At the r²SCAN level, Sc₃Mn₂Ag (P4/mmm) (remark: doubtful: it relaxed to a cell whose proportions differ from the given one's by over 8%) shows a calculated band gap of 0.00 eV.